First-principles data

Calculations on BaGa₂Se₂Te₂ (Cccm, #66) with TASK (remark: doubtful) yield a harmonic mean of the directional hole effective masses of 0.692 m_e.